First-principles data

compound	symmetry	theory	remark	highest-frequency Γ mode without LO–TO splitting [cm^-1]
CaC2N2Se2	No. 15	HSE	doubtful: the cell may not be fully relaxed; without LO-TO splitting	2122